DFT results

With HSE06 on r2SCAN geometries, we obtain for a Ga atom (bonded to 5 O; 2.63 Å from the defect) at interstitial H (charge +1; as a hydroxyl; nearest metals Ga at 2.5 Å, Ga at 2.6 Å, Ga at 2.6 Å, Ga at 3.1 Å and Ga at 3.2 Å) in a-InGaZnO (In:Ga:Zn = 1:4:1) (remark: such values missed their lab check; a learned potential made the glass) a C_Q(⁷¹Ga) of 22.8 MHz.
Calculations on a Ga atom (bonded to 5 O at 1.86 to 1.97 Å) in Ga2O3 in the amorphous phase (pristine, quenched model 7) with LAK on r2SCAN geometries (remark: such values missed their lab check; a learned potential made the glass) yield a C_Q(⁷¹Ga) of 15.6 MHz.
Calculations on a Ga atom (bonded to 5 O; 3.91 Å from the defect) at an O vacancy (charge +2; the missing O was bonded to 3 Ga; nearest metals Ga at 1.9 Å, Ga at 2.6 Å, Ga at 2.8 Å, Ga at 3.0 Å and Ga at 3.0 Å) in amorphous gallium zinc oxide with an atomic Ga:Zn ratio of 5:1 with r2SCAN (remark: such values missed their lab check; a learned potential made the glass; includes a lasting rearrangement of the glass) yield a C_Q(⁷¹Ga) of -10.0 MHz and a η_Q of 0.89.